DFT results

When BaB₂S₄ (space group P4/nbm) is calculated with DFT-HSE06, the theoretical least direct gap is 3.36 eV.
We ran a learned potential, harmonic, on a structure that the potential relaxed and DFT didn't on BaCu9P2 (space group I4/mmm) and found that its lowest optical phonon at Γ (negative if imaginary) by a learned potential is -7 cm⁻¹, its highest phonon at Γ without the LO shift by a learned potential is 333 cm⁻¹, its lowest phonon among the waves that double the cell (negative if imaginary) by a learned potential is -18 cm⁻¹, its most imaginary phonon (negative, or 0 if there is none) by a learned potential is -18 cm⁻¹ and its top of the phonon spectrum by a learned potential is 333 cm⁻¹.
We ran DFT-HSE06 on Li2HgBeF6 (space group C2) and found that its theoretical least direct gap is 5.76 eV.
We ran r2SCAN+rVV10 on CsGeI3 (space group Amm2) and found that its density is 4.66 g/cm³, its energy above competing phases is -12 meV/atom and its cohesive energy is 2.77 eV/atom.
We ran DFT-r2SCAN on RbNa₂Nb₃O₉ (space group P3c1) and found that its volume is 13 Å³/atom.
When K2ZrSb2O6 (space group R-3m) is calculated with DFT-r2SCAN, the volume is 18 Å³/atom.
When LiTaOF₄ (space group Cc) is calculated with G0W0 from r2SCAN, the least direct gap by G0W0 from r2SCAN is 7.67 eV and the excess of the least direct gap over the band gap by G0W0 from r2SCAN is 0.01 eV.
When Cs₆Tl₄Ca₅Br₂₀ (space group P1) is calculated with DFT-HSE06, the theoretical band gap is 5.1 eV.
When ScAlCO (space group R-3m) is calculated with DFT-PBEsol, the density is 3.61 g/cm³.
We ran DFT-r2SCAN on LiNpO₄ (space group R-3m) and found that its electronic permittivity is 8.10, its lowest optical vibration is 104 cm⁻¹, its highest vibration at Γ, with the longitudinal shift is 913 cm⁻¹ and its frequency of Li in step with its own copies is 213 cm⁻¹.
We ran PBEsol, from the optical spectrum on LuScPt₂ (space group Fm-3m) (wavelength: 633, thickness: 10) and found that its plasma energy of the free electrons is 6.93 eV.
We ran DFT-HSE06 on MnThSe₃ (space group Cmcm) and found that its theoretical band gap is 1.4 eV.
We ran DFT-r2SCAN on LiMgCuBe₃ (space group P6₃mc) and found that its density is 2.91 g/cm³, its energy above competing phases is 90 meV/atom, its cohesive energy is 3.10 eV/atom and its states at Fermi level is 0.25 per eV per atom.
When Cu₃NbSe₃S (space group R3m) is calculated with DFT-HSE06, the theoretical least direct gap is 2.80 eV.
We ran rev-vdW-DF2 on RuBi₄I₂ (space group I4/m) and found that its theoretical band gap is 0.4 eV.
We ran r2SCAN, of the electrons alone, at long wavelengths on BaCuCl (space group P4/nmm) and found that its refractive index is 2.539 and its birefringence is 0.317.
We ran DFT-r2SCAN on rock-salt BaS (space group Fm-3m) and found that its mean electron effective mass is 0.45 m_e.
When YOs₃B₂ (space group P6/mmm) is calculated with DFT-PBEsol, the net magnetic moment is 0.0 μB/atom.
We ran DFT-HSE06 on Hg3PoF6 (space group R-3) and found that its theoretical band gap is 2.8 eV.
When RhGeAs (space group Pmn2₁) is calculated with DFT-HSE06, the formation energy is -0.6 eV/atom.
When LiPaO₃ (space group R3c) is calculated with DFT-PBEsol, the net magnetic moment is 0.0 μB/atom.
We ran DFT-r2SCAN on SrTl (space group Pm-3m) and found that its density is 7.22 g/cm³, its cohesive energy is 2.46 eV/atom and its states at Fermi level is 0.52 per eV per atom.
We ran DFT-r2SCAN on V₂IrB₂ (space group P4/mbm) and found that its width of the hyperbolic range of photon energy is 0.00 eV, its chroma C* is 3, its lightness L* is 78, its redness a* is 3, its yellowness b* is 0.00 and its least plasma energy over polarisations is 3.21 eV.
When Hg₃Ga₂Te₅Br₂ (space group Amm2) is calculated with vdW-DF-cx, the net magnetic moment is 0.0 μB/atom.